r2SCAN-D4//rev-vdW-DF2 gives gaseous AlC7H23N2Si2 in the saturated vapor over solid Al2(hmds)2(Me)2(NH2)2 (molecular crystal, space group P21/c, 2 formula units per primitive cell, hypothetical packing copied from the Ga analogue) (remark: the same calculation in rev-vdW-DF2 missed its lab check on differences between like compounds; melting and decomposition are ignored; this method overstates metal-organics' vapor pressures, on average over tenfold; a very soft mode may overstate the entropy and pressure) a mole fraction x at the 1 Torr vapor-pressure temperature of 1.5e-07.

a collision-limit estimate on ωB97M-V//PBE0-D3(BJ) gives the gas-phase reaction AlMeCl2(NMe3) → AlMeCl2 + NMe3 (remark: not checked against measurements) a log10(k∞,max/s⁻¹) at 200 °C of 2.0, a log10(k∞,max/s⁻¹) at 300 °C of 5.0 and a log10(k∞,max/s⁻¹) at 400 °C of 7.0.

HSE gives Ba on Hf's site next to Ti on Hf's site in monoclinic HfO2 [P21/c] (charge -3, spin 1/2, about C1 symmetry, nucleus: Ti with 6 O at 1.83 to 2.24 Å, part of the defect and with the most spin) (remark: transition-metal guests' couplings missed their lab check; much of the isotropic part may be the PAW potential's error; the orbital term is left out, and may be large) a principal value of A(⁴⁷Ti) with the smallest magnitude of 26.7 MHz, an intermediate-magnitude principal value of the ⁴⁷Ti hyperfine tensor of 37.0 MHz, a largest-magnitude principal value of the ⁴⁷Ti hyperfine tensor of 84.8 MHz and a core-polarization (CP) term of the ⁴⁷Ti contact hyperfine interaction of 60.9 MHz.

r2SCAN+rVV10 predicts that the reaction SnH2* → SnH* + H* (decomposition of an adsorbed fragment; the group's H moves to a surface Ge atom that is two bonds from its site) bridging the two atoms of one dimer (Ge and Ge) on otherwise clean Si(001)-2×1 with a top layer of Ge (slab area 2.36 nm² per cell) has a final length of the H-Ge bond formed in the reaction of 1.54 Å.